Calculated properties

r2SCAN+D3(BJ)-ATM+SOC predicts that ZrTaSi in P-62m, hexagonal has a density of states within about 0.2 eV of the Fermi level of 0.713 states/eV per atom. GGA-PBEsol gives Y<sub>2</sub>C electride in R-3m, rhombohedral (under biaxial strain of -0.8% in the (0001) plane) a density of states within about 0.2 eV of the Fermi level of 0.914 states/eV per atom, a mean Fermi velocity of 2.381 10⁵ m/s, an energy relative to the unstrained cell of 1.620 meV/atom and a mean in-plane stress, positive in tension of -1.520 GPa. DFT-LDA predicts that HfIr<sub>2</sub>Zn in Fm-3m, cubic has a density of states within about 0.2 eV of the Fermi level of 0.123 states/eV per atom. vdW-DF predicts that In8SnPb in C2/m has a density of states within about 0.2 eV of the Fermi level of 0.437 states/eV per atom. HSE predicts that RbWF<sub>6</sub> in R-3, rhombohedral (using the RbCrF<sub>6</sub> cell parameters) (remark: doubtful: the cells may be in different spin or electronic states, so their differences needn't come from the stated change) has a density of states within about 0.2 eV of the Fermi level of 0.641 states/eV per atom. WC gives LiTlMoF<sub>6</sub> in P312, trigonal a density of states within about 0.2 eV of the Fermi level of 0.770 states/eV per atom, a spin polarisation near the Fermi level of 100 % and a largest spin moment on one atom of 1.068 μB. r2SCAN+SOC predicts that Heusler NbNi2Ga in Fm-3m has a density of states within about 0.2 eV of the Fermi level of 0.567 states/eV per atom. HSE gives VCrB2 in Amm2 a density of states within about 0.2 eV of the Fermi level of 0.349 states/eV per atom and a mean Fermi velocity of 4.961 10⁵ m/s. r²SCAN gives Si<sub>2</sub>Ge<sub>3</sub>C in Imm2, orthorhombic a density of states within about 0.2 eV of the Fermi level of 0.025 states/eV per atom, a shear modulus (Hill average) of 78.09 GPa, a Young's modulus (Hill average) of 187.0 GPa, a Poisson's ratio (Hill average) of 0.197, a Vickers hardness (empirical estimate) of 11.79 GPa and a longitudinal speed of sound in a polycrystal of 6.836 km/s. When unstrained Mn4N (Pm-3m) is measured, the ordered moment is 3.9 μB (for Mn, corner site, neutron diffraction). HSE gives antiperovskite Mn4N in Pm-3m (+0.5% uniaxial strain along [001]) a density of states within about 0.2 eV of the Fermi level of 0.528 states/eV per atom, a spin polarisation near the Fermi level of -82.24 %, a largest spin moment on one atom of 4.202 μB, an energy relative to the unstrained cell of 0.066 meV/atom and a uniaxial stress, positive in tension of 0.288 GPa. HSE12 gives Ir<sub>3</sub>Ga in Cmmm, orthorhombic a density of states within about 0.2 eV of the Fermi level of 0.382 states/eV per atom and a mean Fermi velocity of 7.910 10⁵ m/s. r²SCAN predicts that Ni3C in R-3c (+2.4% biaxial strain in the (0001) plane) has a density of states within about 0.2 eV of the Fermi level of 0.609 states/eV per atom, an energy relative to the unstrained cell of 9.345 meV/atom and a mean in-plane stress, positive in tension of 6.327 GPa.